Calculated properties

rev-vdW-DF2 run on Hf₃TiN₄ (P4/mmm) finished: volume = 11.1 Å³/atom
HSE06 run on beta-BaZrF₆ finished: theoretical band gap = 8.83 eV
PBEsol run on InAlB2N4 (Pm) finished: bulk modulus = 237 GPa
HSE06 run on Sc₂HfNbGe₂ (P4̄m2), using the Sc₂TiNbGe₂ cell parameters (remark: without LO-TO splitting) finished: highest zone-center phonon frequency = 276 cm-1